First-principles data

Sc2BiS in R-3m | DFT-HSE06 | DOS within ~0.4 eV of EF 0.394 states/eV per atom
zinc-blende cadmium(II) sulfide, cadmium-site chromium (CrCd), sublattice concentration 1/16 | DFT-r2SCAN | net μ_spin per cell 4 μ_B | largest local spin magnetic moment μ_spin 3.513 μ_B
Y8SbAs3Te4 in R-3m, neutral native yttrium interstitial (Y_i), supercell size: 32 atoms | SG4 | DOS within ~0.4 eV of EF 0.479 states/eV per atom
Ta2Mn3Si in P63/mmc, (10-10)-oriented surface, 12.5 Å thick film | HISS (remark: doubtful: it includes the strain energy of another functional's geometry) | γ_surf 2.24 J m⁻²
Ba3Ca in P-6m2, (11-20)-oriented surface, 8.4 Å thick film | DFT-PBEsol (remark: doubtful: a label or description may not fit the structure that was computed) | workfunction 2.44 eV
TiFe3Al2 in P4/mmm | DFT-HSE06 | calculated bandgap 0.00 eV
Y3Zn2Ga in P-3m1, (11-20)-oriented surface, 10.0 Å thick film | SOGGA (remark: doubtful: it includes the strain energy of another functional's geometry) | γ_surf 1.27 J m⁻²
6R-TaSe2 in R3m | r2SCAN-L | DOS within ~0.4 eV of EF 0.557 states/eV per atom
SnZrO3 in R-3, sheet, 2 layers | r2SCAN+rVV10 | directionally averaged hole effective mass (harmonic mean) 0.748 m₀
TaWMoSi6 in I4mm, (110)-oriented surface, 9.1 Å thick film | DFT-HSE06 | workfunction 4.26 eV
LiO3 in Imm2, (010) surface, 12.4 Å film | DFT-r2SCAN | γ_surf 0.55 J m⁻²
Ta2CrCo in P4/mmm | WC | DOS within ~0.4 eV of EF 0.928 states/eV per atom
LaGa4Al in Cmcm, (110)-oriented surface, 4.3 Å thick film | r2SCAN+SOC | workfunction 3.32 eV
TaWMoP3 in R3, tantalum-site titanium (TiTa), sublattice concentration 1/4 | DFT-r2SCAN | cell length a 5.647 Å | c 9.654 Å | mean distance between the dopant and its 6 nearest neighbours 2.461 Å | volumetric strain based on volume per atom -0.402 %
Rh2Pd in P-3m1, neutral Pd vacancy, 27-atom cell | DFT-r2SCAN | avg. 1NN radial relaxation around the defect (+ outward, − inward) -0.039 Å | max. displacement of host atoms 0.067 Å
Y2ScAlN4 in I-4, neutral scandium-on-aluminum antisite (ScAl), supercell size: 40 atoms | DFT-PBEsol | calculated largest spacing between adjacent energy levels near the Fermi level 2.048 eV | calculated electronic gap between occupied and empty levels 2.048 eV
Hf3Zr3AuSb2 in P-62m, (10-10) surface, 20.0 Å film | DFT-r2SCAN | workfunction 4.01 eV
RuPtNi2 in P4/mmm, (110) surface, 5.6 Å film | DFT-HSE06 | workfunction 4.92 eV
Na2Li2HfO4 in C2/m | DFT-r2SCAN | formation energy -2.61 eV per atom
Ag3TiF7 in R3m | DFT-HSE06 | calculated largest spacing between adjacent energy levels near the Fermi level 3.361 eV | calculated electronic gap between occupied and empty levels 3.361 eV
L12 PtCu3, platinum-site lead (PbPt), sublattice concentration 1/8 | HSE12s | DOS within ~0.4 eV of EF 0.188 states/eV per atom
SnC in R-3m, Sb substituting for Sn, 1 in 14 | DFT-PBEsol | ΔE_sub 1.12 eV
dicalcium manganate in Pbam | DFT-PBEsol | lowest zone-centre optic mode frequency (negative when imaginary) 124.7 1/cm
Mg4Ce2PtCu in Amm2 | PBEsol+SOC | DOS within ~0.4 eV of EF 2.384 states/eV per atom | largest local spin magnetic moment μ_spin 0.659 μ_B | largest magnitude of the atomic orbital moment μL 0.799 μ_B